Calculated properties

Within DFT-r2SCAN, Ta5W4Ru (space group P4/mmm) is found to have a reflectivity at 450 nm of 51 %, a reflectivity at 550 nm of 53 %, a reflectivity at 633 nm of 58 % and a reflectivity at 650 nm of 59 %.
Within DFT-r2SCAN, perovskite-type NdRh3B is found to have a reflectivity at 450 nm of 59 %, a reflectivity at 550 nm of 52 %, a reflectivity at 633 nm of 54 % and a reflectivity at 650 nm of 54 %.
Within DFT-r2SCAN, Mg4Rh3Cu (space group I4/mmm) is found to have a reflectivity at 450 nm of 53 %, a reflectivity at 550 nm of 62 %, a reflectivity at 633 nm of 65 % and a reflectivity at 650 nm of 65 %.
Within DFT-r2SCAN, Bi2O2(BO3) (space group Cmc21) is found to have a reflectivity at 450 nm of 13 %, a reflectivity at 550 nm of 13 %, a reflectivity at 633 nm of 11 % and a reflectivity at 650 nm of 12 %.
Within r2SCAN+rVV10, SrCaN (space group C2/m) is found to have a reflectivity at 450 nm of 24 %, a reflectivity at 550 nm of 20 %, a reflectivity at 633 nm of 21 % and a reflectivity at 650 nm of 20 %.
Mg3Pd12Au (space group P4/mmm) was studied in DFT-r2SCAN, where its reflectivity at 450 nm equals 60 %, its reflectivity at 550 nm equals 60 %, its reflectivity at 633 nm equals 63 % and its reflectivity at 650 nm equals 64 %.
Ca3Rh4Sn4 (space group I-43m) was studied in DFT-r2SCAN, where its reflectivity at 450 nm equals 44 %, its reflectivity at 550 nm equals 46 %, its reflectivity at 633 nm equals 47 % and its reflectivity at 650 nm equals 48 %.
Within DFT-r2SCAN, NbRu2Pt (space group P4/mmm) is found to have a reflectivity at 450 nm of 67 %, a reflectivity at 550 nm of 65 %, a reflectivity at 633 nm of 63 % and a reflectivity at 650 nm of 62 %.
CaMgPtIn (space group Amm2) was studied in DFT-r2SCAN, where its reflectivity at 450 nm equals 51 %, its reflectivity at 550 nm equals 47 %, its reflectivity at 633 nm equals 57 % and its reflectivity at 650 nm equals 59 %.
TaNbRhPt (space group Pmmm) was studied in DFT-r2SCAN, where its reflectivity at 450 nm equals 57 %, its reflectivity at 550 nm equals 62 %, its reflectivity at 633 nm equals 61 % and its reflectivity at 650 nm equals 60 %.
Ca3In (space group P63/mmc) was studied in DFT-r2SCAN, where its reflectivity at 450 nm equals 44 %, its reflectivity at 550 nm equals 52 %, its reflectivity at 633 nm equals 70 % and its reflectivity at 650 nm equals 71 %.
Within DFT-r2SCAN, ScTaP (space group Pnma) is found to have a reflectivity at 450 nm of 46 %, a reflectivity at 550 nm of 49 %, a reflectivity at 633 nm of 54 % and a reflectivity at 650 nm of 54 %.
Within DFT-r2SCAN, WCoRu2 (space group P4/mmm) is found to have a reflectivity at 450 nm of 67 %, a reflectivity at 550 nm of 68 %, a reflectivity at 633 nm of 69 % and a reflectivity at 650 nm of 69 %.
W2IrPt (space group Pmm2) was studied in DFT-r2SCAN, where its reflectivity at 450 nm equals 53 %, its reflectivity at 550 nm equals 52 %, its reflectivity at 633 nm equals 50 % and its reflectivity at 650 nm equals 50 %.
Within DFT-r2SCAN, Au5ZnIn (space group Cmcm) is found to have a reflectivity at 450 nm of 69 %, a reflectivity at 550 nm of 73 %, a reflectivity at 633 nm of 74 % and a reflectivity at 650 nm of 74 %.
Cs2AgPdF6 (space group Fm-3m) was studied in DFT-r2SCAN, where its reflectivity at 450 nm equals 26 %, its reflectivity at 550 nm equals 21 %, its reflectivity at 633 nm equals 6 % and its reflectivity at 650 nm equals 5 %.